DFT (PBE) run on silicon carbide (P-6m2) finished: mass per unit volume = 3.619 g/cc, average nearest-neighbor distance = 2.099 Å, a-axis lattice constant = 2.871 Å, lattice parameter c = 2.577 Å, minimum nearest-neighbour distance for Si = 2.099 Å; vs expt.: SiC (4H, P63mc): density = 3.16 g/cm³
DFT (PBEsol) run on LuTbFe4 (F-43m) finished: mass per unit volume = 10.62 g/cc, average nearest-neighbor distance = 2.631 Å, a-axis lattice constant = 7.038 Å, mean Tb-site bond distance (CN = 16) = 2.950 Å
DFT (PBE) run on LaTiY2O6 (P3m1) finished: mass per unit volume = 5.667 g/cc, average nearest-neighbor distance = 2.242 Å, a-axis lattice constant = 3.687 Å, lattice parameter c = 11.47 Å, mean Ti-site bond distance (CN = 4) = 2.127 Å
DFT (PBE) run on HfZrTi2O8 (I-4) finished: mass per unit volume = 6.245 g/cc, average nearest-neighbor distance = 1.905 Å, a-axis lattice constant = 4.987 Å, lattice parameter c = 10.55 Å, mean Ti-site bond distance (CN = 4) = 1.856 Å
DFT (PBEsol) run on Li2PdBr4 (P4/mmm) finished: mass per unit volume = 4.196 g/cc, average nearest-neighbor distance = 2.595 Å, a-axis lattice constant = 6.901 Å, lattice parameter c = 3.655 Å, mean Li-site bond distance (CN = 8) = 3.049 Å
DFT (PBE) run on CdMnTe2 (I-42d) (remark: not the ground state) finished: mass per unit volume = 5.161 g/cc, average nearest-neighbor distance = 2.775 Å, a-axis lattice constant = 6.474 Å, lattice parameter c = 12.97 Å, minimum nearest-neighbour distance for Cd = 2.871 Å
DFT (PBE) run on Fe13Ni3 (P4/mmm) finished: mass per unit volume = 8.058 g/cc, average nearest-neighbor distance = 2.469 Å, a-axis lattice constant = 5.694 Å, lattice parameter c = 5.734 Å, mean Ni-site bond distance (CN = 8) = 2.473 Å
DFT (PBEsol) run on TiPdSi (F-43m) finished: mass per unit volume = 6.175 g/cc, average nearest-neighbor distance = 2.516 Å, a-axis lattice constant = 5.811 Å, mean Pd-site bond distance (CN = 8) = 2.516 Å
DFT (PBE) run on PtCoAl4 (I422) finished: mass per unit volume = 6.554 g/cc, average nearest-neighbor distance = 2.554 Å, a-axis lattice constant = 5.939 Å, lattice parameter c = 5.200 Å, mean Co-site bond distance (CN = 10) = 2.563 Å
DFT (LDA) run on fcc indium finished: mass per unit volume = 7.830 g/cc, average nearest-neighbor distance = 3.253 Å, a-axis lattice constant = 4.601 Å, mean In-site bond distance (CN = 12) = 3.253 Å; vs expt.: In (I4/mmm): density = 7.286 g/cm³ (298 K)
DFT (r2SCAN) run on In4BSc3N8 (P3m1) finished: mass per unit volume = 5.262 g/cc, average nearest-neighbor distance = 2.021 Å, a-axis lattice constant = 3.460 Å, lattice parameter c = 21.83 Å, mean B-site bond distance (CN = 4) = 1.907 Å
DFT (PBEsol) run on YAg2 (P6/mmm) finished: mass per unit volume = 8.042 g/cc, average nearest-neighbor distance = 2.864 Å, a-axis lattice constant = 4.693 Å, lattice parameter c = 3.298 Å, mean Ag-site bond distance (CN = 3) = 2.709 Å
DFT (PBEsol) run on BAl5As6 (Pmm2) finished: mass per unit volume = 3.879 g/cc, average nearest-neighbor distance = 2.332 Å, a-axis lattice constant = 3.891 Å, b = 11.79 Å, lattice parameter c = 5.554 Å, mean B-site bond distance (CN = 4) = 2.177 Å
DFT (PBEsol) run on AuScO2 (P63/mmc) finished: mass per unit volume = 8.364 g/cc, average nearest-neighbor distance = 2.049 Å, a-axis lattice constant = 3.221 Å, lattice parameter c = 12.10 Å, mean Sc-site bond distance (CN = 6) = 2.110 Å
DFT (PBEsol) run on PdPt2 (P63/mmc) finished: mass per unit volume = 18.17 g/cc, average nearest-neighbor distance = 2.595 Å, a-axis lattice constant = 4.450 Å, lattice parameter c = 5.293 Å, mean first-shell distance at the Pt site = 2.812 Å
DFT (PBE) run on W3TaFe8 (P3m1) (remark: doubtful) finished: mass per unit volume = 13.15 g/cc, average nearest-neighbor distance = 2.457 Å, a-axis lattice constant = 4.691 Å, lattice parameter c = 7.811 Å, mean Ta-site bond distance (CN = 16) = 2.805 Å